Calculated properties

formula & space group & theory & ε$_{2}$ at 0.5 eV excluding the intraband (Drude) term & ε$_{2}$ at 0.75 eV excluding the intraband (Drude) term & ε$_{2}$ at 1 eV excluding the intraband (Drude) term & ε$_{2}$ at 1.25 eV excluding the intraband (Drude) term & ε$_{2}$ at 1.5 eV excluding the intraband (Drude) term & ε$_{2}$ at 2 eV excluding the intraband (Drude) term \\
\hline
Ni$_{3}$Ba$_{2}$As$_{4}$ & Fmmm & r2SCAN & 4.2 & 2.2 & 2.4 & 3.9 & 8.7 & 13 \\
CuPd$_{2}$Mn & Fm$\bar{3}$m & r2SCAN & 18 & 43 & 36 & 30 & 26 & 16 \\